First-principles data

r²SCAN+rVV10//rev-vdW-DF2 gives the reaction Ir(MeCp)(chd)* → Ir(cyclo[CH2CHCHCHCHCH])(MeCp)* + H* on Ir(111) precovered with 5.6 CO per nm² (1.61 nm² cell, chd: 1,3-cyclohexadiene) (remark: the same calculation in rev-vdW-DF2 missed its lab check on clean surfaces' barriers; it binds differently on the clean surface) an energy of the transition state less that on the clean surface, both relative to the gas of -0.20 eV.
rev-vdW-DF2 gives the reaction Zr(cyclo[CCHCHCHCH])CpCl2* → ZrCpCl2* + cyclo[CCHCHCHCH]* on Si-terminated ZrSi2(021) (axes c < a < b) (remark: the saddle has no imaginary mode on a rigid slab; the barrier may be too low, as DFT didn't follow the whole path; DFT didn't follow the whole path) a Zr-C distance in the transition state (breaking bond) of 3.71 Å, a net Bader charge on the adsorbate in the transition state of -1.15 e and a zero-point correction to the forward barrier of -0.08 eV.
HISS gives a regular Si-Si bond with added H and OH near the interface of SiO2 on Si(001) (model 3) (1.6 Å into the Si from interface 1) (remark: one site in one model; a lower structure may be missing; its depth differs with its charge; not checked against measurements) a binding energy (positive if bound) relative to a free H atom and a free OH radical (charge +2 before and after) of 6.71 eV, a binding energy (positive if bound) relative to a free H atom and a free OH radical (charge 0 before and after) of 5.46 eV, a binding energy (positive if bound) relative to a free H atom and a free OH radical (Fermi level at the VBM of Si) of 5.84 eV, a binding energy (positive if bound) relative to a free H atom and a free OH radical (Fermi level at mid-gap of Si) of 5.46 eV and a binding energy (positive if bound) relative to a free H atom and a free OH radical (Fermi level at the CBM of Si) of 5.46 eV.
RPBE on r²SCAN geometries gives Pt diffusion by exchange with a vacancy in dimolybdenum carbide (Pbcn) (on Mo's site, paired with a vacancy of Mo, axes a < c < b) (remark: the same calculation in r2SCAN missed its lab check) an activation energy of diffusion at a fixed vacancy concentration of 2.26 eV.
PBEsol on HSE06 geometries predicts that a pair made of a missing O atom and an Al substitutional on Si (v<sub>O</sub>–Al<sub>Si</sub>) in hafnon (hafnium silicate) (charge 0, spin 1/2, about Cs symmetry, nucleus: Hf with 8 O at 2.11 to 2.28 Å, 3.63 Å from the atom with the most spin) has a net spin on the atom (in its Voronoi cell) of 0.008 electrons.
HSE06 predicts that threefold-coordinated Ge atom bonded to two Ge and one O, close to the GeO<sub>2</sub>/Ge(001) interface (0.9 Å into the Ge from interface 1, total charge 0, reaction: Ge-F + H2O → Ge-OH + HF) (remark: one path at one site in one model; more than one step, with one saddle converged; not checked against measurements) has an energy of the transition state relative to the neutral passivated site alone and H2O in the gas of 0.89 eV.
r2SCAN predicts that He migration by the interstitial mechanism in alpha-Ti (P63/mmc) (path: the lowest for long-range travel) has a migration barrier of 0.34 eV.
rev-vdW-DF2 gives Si<sub>2</sub>Cl<sub>6</sub> on Si-terminated C54 TiSi<sub>2</sub>(111) with preadsorbed CH<sub>3</sub> (8.8 nm⁻²) (1.36 nm² cell) (remark: the surface itself rearranges; may include a further rebuilding of the surface) a net Bader charge on the adsorbate of -0.01 e, a work function change on adsorption of -0.02 eV and a highest harmonic wavenumber of the adsorbate of 593 cm-1.